Calculated properties

| formula | space group | case | method | remark | result |
|---|---|---|---|---|---|
| monoclinic FeBi2F8 (010) surface | C2/m, no. 12 | 7.3 Å film | GGA-PBEsol | - | maximum atom-resolved spin moment 3.420 μB |
| orthorhombic Na3Ca2TaO6 (001) surface | Fddd, no. 70 | 4.9 Å film | optB88-vdW | - | E_vac − E_CBM 1.6 eV |
| Mg2Hg3Te3SSe | C2221 | - | GGA-PBEsol | doubtful: the gap is so narrow that the bands may be crossed or inverted | calculated band gap Eg 0.1 eV |
| monoclinic SnHfSe3 | P21/m, no. 11 | - | rVV10 | - | formation enthalpy -0.9 eV atom⁻¹ |
| monoclinic Y4Bi2AsTe | P2/m, no. 10 | - | r²SCAN | - | DOS near EF (about ±0.4 eV) 0.299 states/eV per atom |
| tetragonal WMoCr (100) surface | P4/nmm, no. 129 | 4.6 Å film | LDA | - | calculated band gap Eg 0.0 eV |
| kesterite Cu2ZnSnSe4 | I-4 | Au substituting for Cu (site 1 of 2), 1 in 10 | vdW-DF3-opt2 | - | calculated energy gap between occupied and unoccupied states 0.000 eV |
| tetragonal CoIn6 | P4/mmm, no. 123 | In-site Ga (site 1 of 3), 1 in 24 | HSE06 | doubtful: it includes the strain energy of another functional's geometry | ΔE_sub 0.0 eV |
| In2Al3N5 | C2 | Zn substituting for Al (site 1 of 2), 1 in 9 | GGA-PBEsol | - | total magnetic moment per cell 1 μB; maximum atom-resolved spin moment 0.156 μB |
| WSi2C3 | Imm2 | - | r²SCAN+SOC | - | formation enthalpy 0.2 eV atom⁻¹ |
| monoclinic Cd5ZnS4Se2 | Cm, no. 8 | - | r²SCAN | - | a-axis length 21.66 Å; b-axis lattice constant 4.141 Å; c 6.801 Å |
| monoclinic MgZn3SSe3 | Cm, no. 8 | - | HSE06 | - | calculated widest DOS gap near the Fermi level EF 2.816 eV; calculated energy gap between occupied and unoccupied states 2.816 eV |
| monoclinic InAl3P3Sb | Pm, no. 6 | - | GAM | - | hole effective mass mh* harmonically averaged over directions 0.260 m₀; VRH shear modulus G 40.66 GPa; Young's modulus (Voigt–Reuss–Hill average) 100.6 GPa; ω_max(Γ) of the simulation cell 413.1 1/cm; VRH Poisson's ratio 0.237; Vickers hardness predicted by an empirical model 6.139 GPa |
| tetragonal Ba4LaO5 (100) surface | I4, no. 79 | 4.3 Å film | WC | doubtful: it includes the strain energy of another functional's geometry | surface formation energy 0.8 J m-2 |
| tetragonal La2CoPdC | P4/mmm, no. 123 | Pd-site Ag, 1 in 6 | LDA | doubtful: it includes the strain energy of another functional's geometry | ΔE_sub 0.8 eV |
| rhombohedral HfTiV2N4 | R3m, no. 160 | - | MACE-MPA-0 (machine-learned potential) | - | min. optical phonon freq. at Γ (imag. as negative) 92.39 1/cm |